Calculated properties

We ran DD-PBE0 on HSE06 geometries on N$_\text{i}$-Mn$_\text{Ga}$ in wurtzite gallium mononitride (charge -1, spin 2, about Cs symmetry, nucleus: N with 1 N at 1.41 Å, 2 Ga at 1.85 to 2.02 Å and 1 Mn at 1.92 Å, part of the defect, 1.92 Å from the atom with the most spin, mean of 2 alike) and found that its isotropic part of the nitrogen-14 hyperfine tensor is -0.62 MHz, its axial part b of the ¹⁴N hyperfine interaction (A∥ = a$_{iso}$ + 2b) is -1.81 MHz, its ¹⁴N nuclear quadrupole coupling constant is 3.58 MHz and its Voronoi spin population of the atom is -0.091 electrons.

When Os$_\text{Al}$ in wurtzite aluminium nitride (charge -2, spin 3/2, about C3v symmetry, nucleus: N with 4 Al at 1.87 to 1.91 Å, 3.51 Å from the atom with the most spin, mean of 6 alike) is calculated with r2SCAN on HSE06 geometries (remark: in a test radical the isotropic part was over 25% off the all-electron value), the isotropic part of the nitrogen-14 hyperfine tensor is 1.84 MHz and the axial part b of the ¹⁴N hyperfine interaction (A∥ = a$_{iso}$ + 2b) is 0.32 MHz.